{"compound": "tetragonal HfZr2CN2", "space_group": "I4mm, no. 107", "system": "+1.6% biaxial strain parallel to (001)", "method": "PBEsol", "density of states N(E) averaged over approximately EF ± 0.2 eV [states/eV per atom]": 0.279}
{"compound": "CuAg7O4", "space_group": "R-3m", "system": "-1% biaxial strain in the (10-10) plane", "method": "PBE", "V/N [Å³/atom]": 17.8}